We ran HSE06 on a neutral arsenic vacancy defect in As1 Ba2 Ge1 N1 in P2$_1$/m (40-atom cell, from the pure elements) (remark: doubtful: it includes the strain energy of another functional's geometry) and found that its defect formation energy is 2.5 eV.
When neutral antisite selenium on the arsenic sublattice (site 2 of 2) in As2 Bi1 Se1 Y4 in P2/m (32-atom cell, from the pure elements) is calculated with PET-OMat-S (machine-learned potential), the defect formation energy is -0.4 eV.
We ran rVV10 on a neutral interstitial lithium atom in Ga5 In3 S2 Se6 in P3m1 (48-atom cell, from the pure elements) and found that its defect formation energy is -0.7 eV.
When a neutral scandium vacancy defect (10-fold site) in Ag1 Ga2 Sc8 in C2/m (33-atom cell, from the pure elements) is calculated with PBEsol, the defect formation energy is 0.8 eV.
We ran r2SCAN on a neutral tin vacancy defect in Mg3 O8 Sn2 Zn1 in Imm2 (28-atom cell, from the pure elements) and found that its defect formation energy is 10.9 eV.
We ran BEEF-vdW on a neutral hafnium vacancy defect in Al4 Hf1 Sc1 in F$\bar{4}$3m (48-atom cell, from the pure elements) (remark: doubtful: it includes the strain energy of another functional's geometry) and found that its defect formation energy is 2.6 eV.
We ran r2SCAN-L on a neutral cadmium vacancy defect (site 4 of 4) in Cd4 Hg2 Se5 Te1 in Cm (36-atom cell, from the pure elements) (remark: doubtful: it includes the strain energy of another functional's geometry) and found that its defect formation energy is 2.8 eV.
When a neutral sulfur vacancy defect (6-fold site) in beta-CsBiS$_2$ (32-atom cell, from the pure elements) is calculated with MS0 (remark: doubtful: it includes the strain energy of another functional's geometry), the defect formation energy is 1.6 eV.
We ran r2SCAN+SOC on a neutral Ca vacancy (16-fold site) in Ca3Pt7Al2 in C2/m (36-atom cell, from the pure elements) (remark: doubtful: it includes the strain energy of another functional's geometry) and found that its defect formation energy is 2.6 eV.
We ran MACE-MPA-0+D3(BJ) (machine-learned potential) on neutral antisite scandium on the yttrium sublattice (site 2 of 2) in N7 Sc4 Y3 in R$\bar{3}$m (42-atom cell, from the pure elements) and found that its defect formation energy is -0.5 eV.
We ran PET-MAD-S 1.6 (machine-learned potential) on neutral antisite phosphorus on the sulfur sublattice (next to 2 Cu and 2 Pt) in Cu1 P1 Pt1 S2 in Cmc2$_1$ (30-atom cell, from the pure elements) and found that its defect formation energy is 0.8 eV.
We ran PBEsol on a neutral Sc vacancy in ScAl2Si in I-4m2 (36-atom cell, from the pure elements) (remark: doubtful) and found that its defect formation energy is 2.3 eV.
When a neutral Cd interstitial in Mg2CdZn5O8 in R3m (48-atom cell, from the pure elements) is calculated with AM05 (remark: doubtful: it includes the strain energy of another functional's geometry), the defect formation energy is 3.3 eV.
We ran r2SCAN-L on a neutral Ba interstitial in BaSrPd2Ga2 in P-3m1 (24-atom cell, from the pure elements) (remark: doubtful: it includes the strain energy of another functional's geometry) and found that its defect formation energy is 2.2 eV.
When a neutral interstitial xenon atom in P2 Sr3 in P$\bar{3}$m1 (30-atom cell, P-rich) is calculated with PBEsol, the defect formation energy is 2.2 eV.
We ran PET-OMat-S (machine-learned potential) on a neutral chromium vacancy defect in Al1 C4 Cr1 Ta6 in P$\bar{6}$m2 (48-atom cell, from the pure elements) and found that its defect formation energy is 0.9 eV.
When a neutral Na vacancy in CsNa2As in Pmmn (32-atom cell, from the pure elements) is calculated with HSE06 (remark: doubtful: it includes the strain energy of another functional's geometry), the defect formation energy is 1.3 eV.
We ran r2SCAN on a neutral O vacancy (site 2 of 2) in CdO in P63mc (32-atom cell, O-rich) and found that its defect formation energy is 2.7 eV.
When neutral antisite copper on the gold sublattice in Au2 Cu1 Pd5 in I4/mmm (32-atom cell, from the pure elements) is calculated with PET-OMAD-S (machine-learned potential), the defect formation energy is 0.1 eV.
When neutral antisite copper on the aluminum sublattice in Al2 Cu9 Sc1 in C2/m (36-atom cell, from the pure elements) is calculated with mBEEF (remark: doubtful: it includes the strain energy of another functional's geometry), the defect formation energy is 0.9 eV.
We ran HSE06+D3(BJ) on a neutral selenium vacancy defect (site 3 of 5) in Ga1 In7 Se5 Te3 in P3m1 (48-atom cell, from the pure elements) (remark: doubtful: it includes the strain energy of another functional's geometry) and found that its defect formation energy is 3.1 eV.
When neutral antisite iridium on the zinc sublattice in F6 Ir1 Zn1 in R$\bar{3}$ (32-atom cell, from the pure elements) is calculated with SOGGA (remark: doubtful: it includes the strain energy of another functional's geometry), the defect formation energy is 4.0 eV.
When a neutral cadmium vacancy defect (site 4 of 8) in Cd2 S1 Se1 in R3m (48-atom cell, from the pure elements) is calculated with LDA (remark: doubtful: it includes the strain energy of another functional's geometry), the defect formation energy is 3.7 eV.
When a neutral yttrium vacancy defect in La1 Os4 Y1 in F$\bar{4}$3m (48-atom cell, from the pure elements) is calculated with r2SCAN+SOC (remark: doubtful: it includes the strain energy of another functional's geometry), the defect formation energy is 4.0 eV.
When a neutral phosphorus vacancy defect (site 1 of 3) in Ga3 In2 P5 in C2 (30-atom cell, from the pure elements) is calculated with r2SCAN, the defect formation energy is 3.3 eV.
When neutral antisite germanium on the phosphorus sublattice in As1 Be1 Ge1 P1 in I2$_1$2$_1$2$_1$ (64-atom cell, from the pure elements) is calculated with r2SCAN+D3(BJ)-ATM (remark: doubtful: it includes the strain energy of another functional's geometry), the defect formation energy is 1.6 eV.
When a neutral tin vacancy defect in Pt1 Rh2 Sn1 in P4/mmm (32-atom cell, from the pure elements) is calculated with MS-PBEl (remark: doubtful: it includes the strain energy of another functional's geometry), the defect formation energy is 4.1 eV.
When a neutral Ag-on-Cu antisite in Ag8CuIn3 in P3m1 (48-atom cell, from the pure elements) is calculated with LDA (remark: doubtful: it includes the strain energy of another functional's geometry), the defect formation energy is -0.9 eV.
When a neutral interstitial carbon atom in Mo12 Pt1 Si3 in Pmmm (32-atom cell, from the pure elements) is calculated with r2SCAN, the defect formation energy is 3.0 eV.
When a neutral nickel vacancy defect (site 1 of 2) in Fr2 Ni3 S4 in Fmmm (36-atom cell, from the pure elements) is calculated with r2SCAN+rVV10, the defect formation energy is 2.3 eV.
We ran PET-OMat-S (machine-learned potential) on neutral antisite iron on the titanium sublattice (site 2 of 2) in Fe1 Pd12 Ti3 in P$\bar{6}$m2 (48-atom cell, from the pure elements) and found that its defect formation energy is 2.2 eV.
We ran SevenNet-l3i5 (machine-learned potential) on a neutral Ta vacancy in TaNb2SiC4 in P3m1 (32-atom cell, from the pure elements) and found that its defect formation energy is 4.1 eV.